Computed values

## bare Rh(111), ordered monolayer of the thiol C11H24S (R-SH → RS* + ½ H2, R = undecyl), 4.6 molecules per nm², 2 per cell
BEEF-vdW on rev-vdW-DF2 geometries results
remark: this kind of calculation missed its lab check; such changes were mostly too negative
work-function modification Δϕ due to the coating: -1.54 eV

## Bi monomer on Ru(101̄0)
transition-state theory on r²SCAN+rVV10 with PBEsol's prefactor results
remark: this method missed its lab check on barriers; the slab's magnetism may be an artefact
hopping rate per path in the easiest direction at 25 °C: 6.2e+06 s⁻¹
hopping rate per path in the easiest direction at 100 °C: 8.8e+07 s⁻¹
hopping rate per path in the easiest direction at 250 °C: 1.8e+09 s⁻¹
hopping rate per path in the easiest direction at 400 °C: 9.8e+09 s⁻¹

## bilayer of GaSe-type Ga2SSe (S-Ga-Ga-Se from the bottom) on HfS2 in AbC AbbA stacking, stacking listed bottom to top, anions in uppercase, layers strained to a common in-plane lattice constant
HSE06 on r²SCAN+rVV10 geometries results
remark: not checked against measurements
valence band maximum with respect to the top-side vacuum level, at 0.17 of the Γ→K distance: -6.368 eV
VBM weight on layer 1 from the bottom: 12 %
VBM weight on layer 2 from the bottom: 88 %
M-valley conduction band edge Ec relative to the vacuum level on the upper side: -4.719 eV
layer-resolved CBM weight (layer 1, numbered bottom to top): 99 %
layer-resolved CBM weight (layer 2, numbered bottom to top): 1 %

## monoclinic HfO2 (space group P21/c), Sn on Hf's site next to interstitial Li, net spin 1 μB at charge 0 and 0 μB at charge -1, in a metastable form at charge 0
r2SCAN results
remark: one charge is never the lowest (negative U); the host also self-traps holes; such barriers missed their lab check, and real ones can be far lower
ΔEb for hole capture, q = -1 (classical, from potential energy curves along the configuration coordinate): 1.32 eV
Marcus barrier for hole capture in charge state -1: 1.20 eV

## otherwise H-terminated Si(110), reaction CH3* + H* → CH4(g) (recombinative desorption) at two top atoms that face each other across a trough (Si-CH3 and Ge-H), cell area 1.25 nm²
transition-state theory on RPBE//r²SCAN+rVV10 results
remark: r2SCAN+rVV10 missed its lab check on barriers
log10 of the rate constant of crossing the barrier in s⁻¹ from the start of the path at 400 °C: -5.3
log10 of the rate constant of crossing the barrier in s⁻¹ from the start of the path at 600 °C: -1.0
log10 of the rate constant of crossing the barrier in s⁻¹ from the start of the path at 800 °C: 1.6
log10 of the rate constant of crossing the barrier in s⁻¹ from the start of the path at 1000 °C: 3.4

## amorphous indium gallium zinc oxide with an atomic ratio of In:Ga:Zn = 2:1:2, O atom (bonded to 1 In, 1 Ga and 2 Zn; 2.72 Å from the defect) at an O vacancy holding one H (charge -1; as H on metal; the missing O was bonded to 1 In, 1 Ga and 1 Zn; nearest metals Ga at 1.5 Å, Zn at 1.9 Å, In at 2.0 Å, Zn at 3.4 Å and Zn at 3.7 Å)
HSE06 on r²SCAN geometries results
remark: such values missed their lab check; a learned potential made the glass; it may ionize in a larger cell; metals trap two of the electrons, and in HSE06 such forms are almost never as stable as charge +1
oxygen-17 quadrupolar coupling C_Q: -2.70 MHz

## HI adsorbed on Mo(110) precovered with 2.7 CH2CHCH2 per nm², 1.12 nm² cell
r²SCAN+rVV10//rev-vdW-DF2 results
remark: the same calculation in rev-vdW-DF2 missed its lab check on clean surfaces; an adsorbed state may be short-lived
coverage-induced change in adsorption energy from the clean surface (positive if weaker): 0.13 eV

## P_Si substitutional defect at the (114) symmetric [11̄0]-tilt grain boundary in C11b MoSi₂, solute on the Si site 1.6 Å away from the interface plane, boundary area of 0.81 nm² per solute atom
r2SCAN results
remark: not checked against measurements
solute segregation energy, referenced to a substitutional site in bulk MoSi₂ (negative values favour segregation): -0.15 eV

## bare Ti(0001) substrate, ordered monolayer of the amine C18H39N (R-NH2 → RNH2*, R = octadecyl), molecules packed at 5.39 per nm², 2 to a cell
rev-vdW-DF2 results
remark: this kind of calculation missed its lab check; r2SCAN+rVV10's magnetism here may be an artefact; without spin, though the layer may be magnetic
monolayer thickness (top atom of the uncoated surface to top atom of the molecules, excluding H): 24.3 angstrom

## adsorbate-free Cu(111), band of the rock of CH3 bonded to N (the highest in wavenumber of 3 such; one mode per cell) at the reacting site after the step SiMe3(NMe2) → SiMe3* + NMe2*, 0.9 nm² surface cell
r²SCAN+rVV10 results
remark: the product may have lower forms
portion of the band attributable to the stated motion: 78 %

## otherwise adsorbate-free GaSb(110) surface, reaction PHC(CH3)3* → PH* + H* + CH2C(CH3)2(g) (β-hydride elimination; the group's β H atom goes to a surface Sb atom that is three or more bonds from its site) at two bonded surface atoms (Ga-PHC(CH3)3 and Sb-H), 1.58 nm² supercell
transition-state theory on RPBE//r²SCAN+rVV10 results
remark: not checked against measurements; a lower path may exist; the products lie above the transition state
log10 of the rate constant in s⁻¹ from the start of the path at 400 °C: -4.0
log10 of the rate constant in s⁻¹ from the start of the path at 550 °C: -0.6
log10 of the rate constant in s⁻¹ from the start of the path at 700 °C: 1.8

## bixbyite scandium(III) oxide, Ru on the Sc site (RuSc), substitutional site 8a, coordination number 6 with O ligands, mean bond length at the site 2.12 Å
DD-RSH-CAM results
d_min(Ru–O), q = -3: 2.16 angstrom
displacement of Ru from the lattice site in charge state -3: 0.76 angstrom
d_min(Ru–O), q = -4: 2.03 angstrom
displacement of Ru from the lattice site in charge state -4: 1.18 angstrom
d_min(Ru–O), q = -5: 2.07 angstrom
displacement of Ru from the lattice site in charge state -5: 1.22 angstrom